First-principles data

tetragonal SrMg4Ag2 intermetallic [P42/mnm] | r2SCAN+rVV10, for its lowest face | specific surface energy 0.88 J/m² | WF 3.59 eV
triclinic barium molybdenum phosphide (Ba15MoP48) [P1] | r2SCANh (remark: the magnetic order is undecided) | net magnetization 0.0 Bohr magnetons per atom